{"formula": "Ru₂Al₃ intermetallic", "sg": "I4/mmm, No. 139", "case": "vacancy-mediated migration of Cr, on Al's site, paired with a vacancy of Al", "xc": "DFT-r2SCAN", "Bader charge of Cr (in the lowest state) [e]": 0.57, "magnetic moment of Cr (in the lowest state) [μB]": 2.14, "relaxation volume (in the lowest state) [Å³]": -6.8, "shortest Cr-Ru distance (in the lowest state) [Å]": 2.44, "shortest Cr-Al distance (in the lowest state) [Å]": 2.66}
{"formula": "IrSi (iridium silicide)", "sg": "Pnma, No. 62", "case": "substitutional Cr on the Si site (CrSi)", "xc": "DFT-r2SCAN", "Bader charge of Cr [e]": 1.07, "magnetic moment of Cr [μB]": 2.52, "relaxation volume [Å³]": 2.2, "shortest Cr-Ir distance [Å]": 2.48, "shortest Cr-Si distance [Å]": 2.74}
{"formula": "HfN (hafnium nitride)", "sg": "Fm3̄m, No. 225", "case": "vacancy-mediated migration of Cr, on Hf's site, paired with a vacancy of Hf", "xc": "DFT-r2SCAN", "Bader charge of Cr (in the lowest state) [e]": 1.48, "magnetic moment of Cr (in the lowest state) [μB]": 2.44, "relaxation volume (in the lowest state) [Å³]": -7.1, "shortest Cr-N distance (in the lowest state) [Å]": 2.10}